{"compound": "wurtzite AlN", "space_group": "P63mc", "system": "Ta on Al's site, charge 0, spin 1, about C3v symmetry, nucleus: Ta with 5 N at 2.04 to 2.65 Å, part of the defect and with the most spin", "method": "DD-PBE0 on HSE06 geometries", "Voronoi spin population of the atom [electrons]": 1.289}
{"compound": "monoclinic hafnium oxide", "space_group": "No. 14", "system": "nearest-neighbor Zr_{Hf}–C_{O} pair, charge +1, spin 1/2, on the O site with 3 Hf at a mean 2.08 Å, about C1 symmetry, nucleus: Hf with 6 O at 2.07 to 2.25 Å and 1 C at 2.21 Å, 2.21 Å from the atom with the most spin", "method": "DD-PBE0 on HSE06 geometries", "Voronoi spin population of the atom [electrons]": 0.016}
{"compound": "4H-silicon carbide", "system": "nearest-neighbor Si_{C}–Cl_{C} pair, 4H polytype, charge +2, spin 1/2, on the hexagonal site of C and the quasi-cubic site of C, about Cs symmetry, nucleus: Si with 4 C at 1.88 to 1.92 Å and 1 Si at 2.62 Å, 2.62 Å from the atom with the most spin", "method": "DD-PBE0 on HSE06 geometries", "Voronoi spin population of the atom [electrons]": 0.055}
{"compound": "cubic yttrium oxide", "system": "point defect Cu_{Y}, charge -1, spin 1/2, on the Y site with 6 O at a mean 2.28 Å, about C1 symmetry, nucleus: Y with 6 O at 2.24 to 2.37 Å, 4.06 Å from the atom with the most spin", "method": "DFT-HSE06", "Voronoi spin population of the atom [electrons]": 0.003, "p-projected spin magnetization within the atom's PAW sphere [electrons]": 0.001, "d-orbital spin population in the atom's PAW sphere [electrons]": 0.003}
{"compound": "α-alumina", "space_group": "No. 167", "system": "nearest-neighbor Cuᵢ–Mg_{Al} pair, charge -1, spin 1/2, about C3 symmetry, nucleus: Cu with 2 Al at 2.12 to 2.35 Å and 6 O at 2.14 to 2.18 Å, part of the defect, 2.12 Å from the atom with the most spin", "method": "r2SCAN on HSE06 geometries", "remark": "this charge is never the stable one", "Voronoi spin population of the atom [electrons]": 0.219}
{"compound": "monoclinic zirconia", "space_group": "No. 14", "system": "nearest-neighbor Ti_{Zr}–N_{O} pair, charge 0, spin 1/2, on the O site with 3 Zr at a mean 2.09 Å, about C1 symmetry, nucleus: Ti with 6 O at 1.86 to 2.35 Å and 1 N at 1.96 Å, part of the defect, 1.96 Å from the atom with the most spin", "method": "r2SCAN on HSE06 geometries", "remark": "this charge is never the stable one", "Voronoi spin population of the atom [electrons]": -0.030}
{"compound": "gallium arsenide (GaAs)", "system": "nearest-neighbor O_{As}–Ga_{As} pair, charge 0, spin 1/2, about C1 symmetry, nucleus: Ga with 3 As at 2.46 to 2.50 Å and 1 Ga at 2.49 Å, 2.49 Å from the atom with the most spin", "method": "DFT-HSE06", "Voronoi spin population of the atom [electrons]": 0.087, "net s-electron spin within the atom's projector augmented-wave sphere [electrons]": 0.020, "p-projected spin magnetization within the atom's PAW sphere [electrons]": 0.055, "d-orbital spin population in the atom's PAW sphere [electrons]": 0.007}
{"compound": "gallium phosphide (GaP)", "system": "nearest-neighbor V_{P}–Mg_{Ga} pair, charge +1, spin 1/2, about C3v symmetry, nucleus: Ga with 4 P at 2.36 to 2.39 Å, 3.66 Å from the atom with the most spin, mean of 6 alike", "method": "r2SCAN on HSE06 geometries", "remark": "this charge is never the stable one", "Voronoi spin population of the atom [electrons]": 0.007}
{"compound": "germanium (Ge)", "system": "point defect Ru_{Ge}, at the measured lattice, charge -1, spin 1/2, about C3v symmetry, nucleus: Ge with 4 Ge at 2.45 Å, 4.08 Å from the atom with the most spin, mean of 3 alike", "method": "DD-PBE0 on HSE06 geometries", "remark": "sensitive to the k-mesh", "Voronoi spin population of the atom [electrons]": 0.031}
{"compound": "diamond cubic Si", "space_group": "Fd-3m", "system": "Au on Si's site next to interstitial Na, charge +1, spin 1/2, about Cs symmetry, nucleus: Si with 4 Si at 2.35 to 2.36 Å, 3.77 Å from the atom with the most spin, mean of 2 alike", "method": "PBEsol on HSE06 geometries", "remark": "the ground state is unsure", "Voronoi spin population of the atom [electrons]": 0.030}
{"compound": "alpha-quartz SiO2", "space_group": "P3221", "system": "interstitial Ir, charge +2, spin 1/2, about C1 symmetry, nucleus: O with 2 Si at 1.63 to 1.66 Å and 1 Ir at 2.47 Å, 2.47 Å from the atom with the most spin", "method": "r2SCAN on HSE06 geometries", "Voronoi spin population of the atom [electrons]": 0.079}
{"compound": "sinoite (disilicon dinitride oxide)", "system": "point defect Ni_{Si}, charge +1, spin 5/2, about C1 symmetry, nucleus: Si with 1 O at 1.61 Å and 3 N at 1.70 to 1.75 Å, 3.06 Å from the atom with the most spin", "method": "PBEsol on HSE06 geometries", "Voronoi spin population of the atom [electrons]": 0.012}
{"compound": "zinc-blende SiGe", "space_group": "F-43m", "system": "Mn on Si's site, an ordered alloy, charge 0, spin 3/2, about C3v symmetry, nucleus: Ge with 3 Si at 2.38 Å and 1 Mn at 2.45 Å, 2.45 Å from the atom with the most spin", "method": "PBEsol on HSE06 geometries", "remark": "may be spin-contaminated; sensitive to the k-mesh", "Voronoi spin population of the atom [electrons]": 0.040}
{"compound": "C", "space_group": "Fd-3m", "system": "Co on C's site, charge -2, spin 3/2, about Td symmetry, nucleus: C with 4 C at 1.54 to 1.56 Å, 2.95 Å from the atom with the most spin, mean of 12 alike", "method": "r2SCAN on HSE06 geometries", "Voronoi spin population of the atom [electrons]": 0.011}
{"compound": "ordered Hf₀.₅Zr₀.₅O₂", "space_group": "No. 7", "system": "nearest-neighbor W_{Hf}–C_{O} pair, polar orthorhombic phase, Hf and Zr in alternate (001) planes, charge -1, spin 1/2, on the O site with 1 Hf and 2 Zr at a mean 2.11 Å, about C1 symmetry, nucleus: Zr with 6 O at 2.05 to 2.25 Å and 1 C at 2.22 Å, 3.17 Å from the atom with the most spin", "method": "DFT-HSE06", "Voronoi spin population of the atom [electrons]": 0.007, "net s-electron spin within the atom's projector augmented-wave sphere [electrons]": -0.001, "d-orbital spin population in the atom's PAW sphere [electrons]": 0.004}
{"compound": "magnesium oxide (MgO)", "system": "point defect Ti_{Mg}, charge 0, spin 1, about C2h symmetry, nucleus: Ti with 6 O at 2.14 to 2.19 Å, part of the defect and with the most spin", "method": "r2SCAN on HSE06 geometries", "Voronoi spin population of the atom [electrons]": 1.665}
{"compound": "hexagonal germanium dioxide", "system": "point defect Y_{Ge}, charge +2, spin 3/2, about C1 symmetry, nucleus: Ge with 4 O at 1.74 to 1.79 Å, 1.79 Å from the atom with the most spin", "method": "r2SCAN on HSE06 geometries", "remark": "a lower, rearranged state exists; a state with opposed spins is lower; the ground state is unsure", "Voronoi spin population of the atom [electrons]": -0.011}
{"compound": "zircon-type hafnium silicate", "system": "nearest-neighbor Y_{Hf}–P_{Si} pair, charge +1, spin 1/2, about Cs symmetry, nucleus: Hf with 8 O at 2.05 to 2.27 Å, 2.25 Å from the atom with the most spin", "method": "r2SCAN on HSE06 geometries", "Voronoi spin population of the atom [electrons]": -0.008}
{"compound": "anatase TiO2", "space_group": "I41/amd", "system": "vanadium (V, which isn't a vacancy) on Ti's site, charge -1, spin 1, about C2v symmetry, nucleus: O with 2 Ti at 1.88 to 1.95 Å and 1 V at 1.97 Å, 1.97 Å from the atom with the most spin, mean of 2 alike", "method": "r2SCAN on HSE06 geometries", "Voronoi spin population of the atom [electrons]": -0.004}
{"compound": "indium phosphide (InP)", "system": "point defect Hᵢ, charge 0, spin 1/2, about C3v symmetry, nucleus: P with 1 H at 1.46 Å and 3 In at 2.57 Å, 3.02 Å from the atom with the most spin", "method": "DD-PBE0 on HSE06 geometries", "remark": "this charge is never the stable one", "Voronoi spin population of the atom [electrons]": 0.084}
{"compound": "beta-silicon nitride", "system": "point defect Ir_{Si}, charge 0, spin 1/2, about Cs symmetry, nucleus: Si with 4 N at 1.71 to 1.72 Å, 3.14 Å from the atom with the most spin", "method": "DFT-HSE06", "Voronoi spin population of the atom [electrons]": 0.007, "net s-electron spin within the atom's projector augmented-wave sphere [electrons]": 0.001, "p-projected spin magnetization within the atom's PAW sphere [electrons]": 0.003, "d-orbital spin population in the atom's PAW sphere [electrons]": 0.002}
{"compound": "hexagonal La2O3", "space_group": "P-3m1", "system": "vanadium (V, which isn't a vacancy) on La's site, charge 0, spin 1, about C3v symmetry, nucleus: La with 7 O at 2.34 to 2.73 Å, 3.39 Å from the atom with the most spin, mean of 3 alike", "method": "DFT-HSE06", "Voronoi spin population of the atom [electrons]": 0.002, "f-projected spin magnetization within the atom's PAW sphere [electrons]": 0.001}
{"compound": "bixbyite indium oxide", "space_group": "No. 206", "system": "point defect Os_{In}, charge +3, spin 1, on the In site with 6 O at a mean 2.19 Å, about C2 symmetry, nucleus: Os with 6 O at 1.85 to 2.08 Å, part of the defect and with the most spin", "method": "DD-PBE0 on HSE06 geometries", "Voronoi spin population of the atom [electrons]": 1.298}